Compound	Space group	Case	Functional	Remark	Result
triclinic Ba$_8$Sr$_8$Ca$_7$GdMo$_8$O$_{47}$N	P1, #1	-	r²SCAN	-	formation energy from the elements -2.9 eV atom⁻¹
orthorhombic MgB$_2$C$_2$	Pnma, #62	-	r²SCAN	-	density ρ 3.20 g/cm3; cohesive energy E$_c$ 5.74 eV atom⁻¹
trigonal Ru$_3$B(0001) slab	P-3m1, #164	sites: 2	RPA, on RPBE's structures	-	RPA adsorption energy of CO -1.68 eV
tetragonal HfFe$_2$Si$_2$	I4/mmm, #139	ISPIN = 1	r²SCAN	-	density ρ 8.62 g/cm3; cohesive energy E$_c$ 5.44 eV atom⁻¹; D(E$_F$) 0.495 per eV per atom
monoclinic Cd$_2$Be$_3$Se$_5$	C2, #5	-	HSE06	-	theoretical band gap 3.1 eV
tetragonal dipotassium zinc diphosphate	P4$_2$/mnm, #136	-	r²SCAN	-	modulus of rigidity 28.6 GPa; E 72.5 GPa
BaGe(BO3)2	R-3c	-	G0W0@r2SCAN	-	theoretical G₀W₀ quasiparticle band gap 7.42 eV
trigonal EuZnIn$_{12}$Se$_7$S$_7$	P3, #143	-	r2SCAN+rVV10	the magnetic order is undecided	total magnetic moment per atom 0.2 μ_B/atom
ZnNi2O3(O2)	C2/m	(20-1) surface	r²SCAN	-	WF 5.9 eV
orthorhombic CdIn$_3$O$_5$F	I2$_1$2$_1$2$_1$, #24	-	HSE06	-	theoretical band gap 2.1 eV
trigonal BaSr$_2$BiI$_3$(10-12) slab	P3$_1$21, #152	-	r²SCAN	-	specific surface energy 0.4 J m⁻²
tetragonal CsRb(SH)(SeH)	P4, #75	-	r2SCAN+rVV10	-	modulus of rigidity 11 GPa; E 27 GPa
W26C27	Amm2	-	r²SCAN	-	total magnetic moment per atom 0.0 μ_B/atom
orthorhombic ZrIrSi(1 0 0) slab	Pnma, #62	-	PBEsol	-	specific surface energy 2.6 J m⁻²
tetragonal Pd$_4$Pt$_2$Au$_3$Bi	I4/mmm, #139	-	r2SCAN+rVV10	-	modulus of rigidity 36 GPa; E 100 GPa
L21 Ru$_2$HfAl(1 1 0) slab	-	-	r²SCAN	-	specific surface energy 2.3 J m⁻²
YInAl2O6	Pmn21	(010) surface	r²SCAN	-	specific surface energy 1.5 J m⁻²
Mn2FeAlC	P4/mmm	-	r²SCAN	-	modulus of rigidity 83 GPa; E 206 GPa
monoclinic CaMnSiO$_5$	C2/c, #15	-	HSE06	-	theoretical band gap 3.2 eV
LaC6N9	Cmcm	-	r²SCAN	-	total magnetic moment per atom 0.0 μ_B/atom
tetragonal Ta$_4$SiTe$_4$	P4/m, #83	-	r2SCAN+rVV10	-	density ρ 7.90 g/cm3; cohesive energy E$_c$ 5.91 eV atom⁻¹; D(E$_F$) 0.094 per eV per atom
monoclinic Ag$_4$HgGe$_2$S$_7$	Cc, #9	-	HSE06	-	formation energy from the elements -0.3 eV atom⁻¹
orthorhombic CaAgSCl	Pnma, #62	-	r2SCAN+rVV10	-	density ρ 3.79 g/cm3; energy relative to competing phases 76 meV/atom; cohesive energy E$_c$ 4.07 eV atom⁻¹
HgW2Se2S2	P63/mmc	-	HSE06	-	theoretical band gap 0.7 eV